Computed values

| Crystal | Space group | Case | expt. | Functional | Remark | Mean electron effective mass [m_e] |
|---|---|---|---|---|---|---|
| orthorhombic Hf3TiO8 | #71 | - | - | GGA-PBEsol | doubtful | 1.35 |
| SnGeSi4 | Imm2 | - | - | GGA-PBEsol | doubtful: the gap is so narrow that the bands may be inverted | 0.28 |
| tetragonal Pb2HfTiO6 | #99 | - | - | GGA-PBEsol | doubtful | 0.47 |
| rhombohedral InGa4N5 | #160 | - | - | LAK | - | 0.15 |
| cubic rubidium zinc fluoride | - | under biaxial strain of +1% in the (110) plane | - | PBE+D3 | - | 0.45 |
| orthorhombic GaB3N3P | #25 | under 2 GPa pressure | - | GFN1-xTB (tight binding) | - | 0.63 |
| orthorhombic tantalum pentoxide | #25 | +1.5% shear, axes [001] and [100] | - | r²SCAN | - | 0.59 |
| ZrGe2S2O4 | P1 | - | - | r²SCAN | doubtful | 1.70 |
| tetragonal tungsten trioxide | #113 | - | WO3 (P21/c): electron mass = 0.9 m_e (298 K, approximate value) | GGA-PBE | doubtful | 0.36 |
| θ-alumina | - | - | - | WC | - | 0.36 |
| trigonal WMoSe2Te2 | #156 | under uniaxial strain of -0.75% in the [11-20] direction | - | rev-vdW-DF2 | doubtful | 0.54 |
| orthorhombic HgZn3Se2Te2 | #25 | +1.5% [100] uniaxial strain, lateral dimensions fixed | - | PBEsol+D3(BJ) | - | 0.04 |
| hexagonal W3MoSe8 | #187 | under biaxial strain of +0.5% in the (0001) plane | - | PBE+D3(BJ) | - | 0.51 |
| hexagonal La2YAlO6 | #187 | - | - | optB88-vdW | doubtful | 0.77 |
| Al4PAs3 | Cc | - | - | GGA-PBE | doubtful | 0.32 |
| rosiaite-type NiSb2O6 | P-31m | - | - | GGA-PBEsol | - | 0.26 |
| monoclinic PbSbS2Br | #12 | - | - | GGA-PBEsol | - | 0.31 |
| cubic perovskite strontium stannate | - | - | - | LDA | - | 0.19 |
| trigonal Mg2PI | #156 | - | - | SCAN | - | 0.35 |
| Mo2S3Se | - | sheet, +1% biaxial strain in its plane | - | GLLB-SC | - | 0.45 |
| Ge4SSe2Te | Pm | -2% biaxial strain in the (001) plane | - | LDA | doubtful: the gap is so narrow that the bands may be inverted | 0.23 |
| Pb3Ge5S3Se5 | - | two-dimensional crystal | - | r2SCAN+rVV10 | - | 0.54 |
| CrMoO6 | P21/m | -2.25% biaxial strain in the (001) plane, other dimensions held | - | AM05 | - | 1.24 |
| trigonal Ga5InN6 | #156 | - | - | GGA-PBEsol | - | 0.12 |